| compound | space group | theory | shortest Mo–X distance (X in the first shell) [Å] | distance from molybdenum to the furthest atom in its first coordination sphere [Å] |
|---|---|---|---|---|
| SnMoS4 | Cm | PBE+D3(BJ) | 2.374 | 2.449 |
| ordered W0.25Mo0.75Te2 | Pm | PBE+D3(BJ) | 2.695 | 2.878 |
| MoReP2Cl2 | Cm | PBE+D3(BJ) | 2.405 | 2.496 |
| Mo4GaSe4S4 | Cm | DFT (PBEsol) | 2.325 | 2.915 |